compound & case & method & remark & core-level Ti 2p3/2 binding-energy shift (relative to the substrate's own line) [eV] \\
\hline
bare TiN(111), ending in Ti & surface Ti atom (bonded to 3 N, and to 2 O of the adsorbate; 0.1 Å above the adsorbate-free surface's top heavy atom) beside reacted RuO4 (split into Ru (on Ti) and 4 × O (on Ti)), coverage 1.08 per nm² & RPBE ΔSCF on r²SCAN+rVV10 geometries & its lab check passed, but had no case like this; other products may be lower & 0.08 \\
anatase TiO₂(001) hydroxylated to 4.7 terminal OH groups/nm² & surface Ti atom (bonded to 5 O, and to O of the adsorbate; 1.5 Å below the adsorbate-free surface's top heavy atom) beside the adsorbed product of the step O-Ti(OMe)3* + H2O → O-Ti(OH)(OMe)2* + MeOH (earlier: Ti(OMe)4 monomer binds at O-H and loses OMe as MeOH), coverage 0.78 per nm² & HSE06 ΔSCF on r²SCAN+rVV10 geometries & its lab check passed, but had no case like this; the real surface's full reconstruction is left out; the product may have lower forms; less sure for a transition metal in a compound & -0.08 \\